Task: estimate the r2SCAN result for tetragonal Hf2TiNi2 (P4/mbm, #127).
Answer: Hf 5d contribution to N(EF) in states per eV per Hf atom 0.75, Ti 3d contribution to N(EF) in states per eV per Ti atom 1.69 and Ni 3d contribution to N(EF) in states per eV per Ni atom 0.37

Task: estimate the r2SCAN result for tetragonal MgIn5Sn4 (P4/mmm, #123).
Answer: In 5s contribution to N(EF) in states per eV per In atom 0.14, In 5p contribution to N(EF) in states per eV per In atom 0.32, Sn 5s contribution to N(EF) in states per eV per Sn atom 0.075 and Sn 5p contribution to N(EF) in states per eV per Sn atom 0.48

Task: estimate the r2SCAN result for CaPdP (I41md).
Answer: Ca 3d contribution to N(EF) in states per eV per Ca atom 0.17, Pd 4d contribution to N(EF) in states per eV per Pd atom 0.28 and P 3p contribution to N(EF) in states per eV per P atom 0.45

Task: estimate the r2SCAN result for orthorhombic Hf3Mn2Ga6 (Pmmn, #59).
Answer: Hf 5d contribution to N(EF) in states per eV per Hf atom 0.77, Mn 3d contribution to N(EF) in states per eV per Mn atom 0.81, Ga 4s contribution to N(EF) in states per eV per Ga atom 0.021 and Ga 4p contribution to N(EF) in states per eV per Ga atom 0.19

Task: estimate the r2SCAN result for monoclinic Zr4Ta2Al3C3 (C2/c, #15).
Answer: Zr 4d contribution to N(EF) in states per eV per Zr atom 0.46, Ta 5d contribution to N(EF) in states per eV per Ta atom 0.49, Al 3p contribution to N(EF) in states per eV per Al atom 0.14 and C 2p contribution to N(EF) in states per eV per C atom 0.039

Q: What does r²SCAN+rVV10 give for EuGdAgTe3 (P21/m)?
A: The Ag 4d contribution to N(EF) in states per eV per Ag atom is 0.001, the Eu 5d contribution to N(EF) in states per eV per Eu atom is 0.005, the Eu 4f contribution to N(EF) in states per eV per Eu atom is 0.86, the Gd 5d contribution to N(EF) in states per eV per Gd atom is 0.006, the Gd 4f contribution to N(EF) in states per eV per Gd atom is 0.00 and the Te 5s contribution to N(EF) in states per eV per Te atom is 0.00.

Q: What does r2SCAN give for orthorhombic MgAg3Sn2 (Cmcm, #63)?
A: The Ag 4d contribution to N(EF) in states per eV per Ag atom is 0.041, the Sn 5s contribution to N(EF) in states per eV per Sn atom is 0.075 and the Sn 5p contribution to N(EF) in states per eV per Sn atom is 0.46.

Task: estimate the r2SCAN result for monoclinic Sc6PS5 (C2/m, #12).
Answer: Sc 3d contribution to N(EF) in states per eV per Sc atom 0.76, P 3p contribution to N(EF) in states per eV per P atom 0.048 and S 3p contribution to N(EF) in states per eV per S atom 0.059

Q: What does r2SCAN give for tetragonal La2MnCu3Ge4 (P-4m2, #115)?
A: The La 5d contribution to N(EF) in states per eV per La atom is 0.27, the La 4f contribution to N(EF) in states per eV per La atom is 0.056, the Mn 3d contribution to N(EF) in states per eV per Mn atom is 0.18, the Cu 3d contribution to N(EF) in states per eV per Cu atom is 0.095, the Ge 4s contribution to N(EF) in states per eV per Ge atom is 0.026 and the Ge 4p contribution to N(EF) in states per eV per Ge atom is 0.24.

Q: What does r2SCAN give for orthorhombic CaCuSn2 (Cmcm, #63)?
A: The Ca 3d contribution to N(EF) in states per eV per Ca atom is 0.31, the Cu 3d contribution to N(EF) in states per eV per Cu atom is 0.080, the Sn 5s contribution to N(EF) in states per eV per Sn atom is 0.046 and the Sn 5p contribution to N(EF) in states per eV per Sn atom is 0.33.

Task: estimate the r2SCAN result for tetragonal ordered Ta2W0.5Mo0.5 (P4/mmm, #123).
Answer: Ta 5d contribution to N(EF) in states per eV per Ta atom 0.70, W 5d contribution to N(EF) in states per eV per W atom 0.87 and Mo 4d contribution to N(EF) in states per eV per Mo atom 0.90

Task: estimate the r2SCAN result for hexagonal Ca2Au3Zn6 (P-62m, #189).
Answer: Ca 3d contribution to N(EF) in states per eV per Ca atom 0.38, Au 5d contribution to N(EF) in states per eV per Au atom 0.048 and Zn 3d contribution to N(EF) in states per eV per Zn atom 0.005

Q: What does r2SCAN give for tetragonal PuPd5Al2 (I4/mmm, #139)?
A: The Pu 6d contribution to N(EF) in states per eV per Pu atom is 0.24, the Pu 5f contribution to N(EF) in states per eV per Pu atom is 0.33, the Pd 4d contribution to N(EF) in states per eV per Pd atom is 0.14 and the Al 3p contribution to N(EF) in states per eV per Al atom is 0.26.

Q: What does r²SCAN+rVV10 give for monoclinic HfSnSe4 (C2/m, #12)?
A: The Hf 5d contribution to N(EF) in states per eV per Hf atom is 0.054, the Sn 5s contribution to N(EF) in states per eV per Sn atom is 0.060, the Sn 5p contribution to N(EF) in states per eV per Sn atom is 0.007 and the Se 4p contribution to N(EF) in states per eV per Se atom is 0.15.

Task: estimate the r2SCAN result for tetragonal LaMnAs2 (P4/nmm, #129).
Answer: La 5d contribution to N(EF) in states per eV per La atom 0.37, La 4f contribution to N(EF) in states per eV per La atom 0.077, Mn 3d contribution to N(EF) in states per eV per Mn atom 0.54, As 4s contribution to N(EF) in states per eV per As atom 0.016 and As 4p contribution to N(EF) in states per eV per As atom 0.17

Task: estimate the r2SCAN result for Ta2Be17 (R-3m).
Answer: Ta 5d contribution to N(EF) in states per eV per Ta atom 0.86

Q: What does r2SCAN give for tetragonal V4CrFe (P4/mmm, #123)?
A: The V 3d contribution to N(EF) in states per eV per V atom is 0.65, the Cr 3d contribution to N(EF) in states per eV per Cr atom is 0.61 and the Fe 3d contribution to N(EF) in states per eV per Fe atom is 0.23.

Q: What does r²SCAN+U give for cubic quadruple perovskite CdMn7O12?
A: The Cd 4d contribution to N(EF) in states per eV per Cd atom is 0.00, the Mn 3d contribution to N(EF) in states per eV per Mn atom is 0.18 and the O 2p contribution to N(EF) in states per eV per O atom is 0.080.

Q: What does r2SCAN give for orthorhombic Fe2RhPt (Pmmm, #47)?
A: The Fe 3d contribution to N(EF) in states per eV per Fe atom is 0.60, the Rh 4d contribution to N(EF) in states per eV per Rh atom is 0.39 and the Pt 5d contribution to N(EF) in states per eV per Pt atom is 0.25.

Q: What does r2SCAN give for Hf6ZnBi2 (P-62m)?
A: The Hf 5d contribution to N(EF) in states per eV per Hf atom is 0.55, the Zn 3d contribution to N(EF) in states per eV per Zn atom is 0.026, the Bi 6s contribution to N(EF) in states per eV per Bi atom is 0.004 and the Bi 6p contribution to N(EF) in states per eV per Bi atom is 0.059.

Q: What does r2SCAN give for tetragonal FeCo3 (I4/mmm, #139)?
A: The Fe 3d contribution to N(EF) in states per eV per Fe atom is 0.43 and the Co 3d contribution to N(EF) in states per eV per Co atom is 0.54.

Q: What does r2SCAN give for ScPd2Ga (P63/mmc)?
A: The Sc 3d contribution to N(EF) in states per eV per Sc atom is 0.87, the Pd 4d contribution to N(EF) in states per eV per Pd atom is 0.18, the Ga 4s contribution to N(EF) in states per eV per Ga atom is 0.042 and the Ga 4p contribution to N(EF) in states per eV per Ga atom is 0.89.

Task: estimate the r²SCAN+rVV10 result for monoclinic NaTe6 (C2/c, #15).
Answer: Te 5s contribution to N(EF) in states per eV per Te atom 0.007 and Te 5p contribution to N(EF) in states per eV per Te atom 0.14

Q: What does r2SCAN give for Ti6MoRu5 (Immm)?
A: The Ti 3d contribution to N(EF) in states per eV per Ti atom is 0.29, the Mo 4d contribution to N(EF) in states per eV per Mo atom is 0.81 and the Ru 4d contribution to N(EF) in states per eV per Ru atom is 0.27.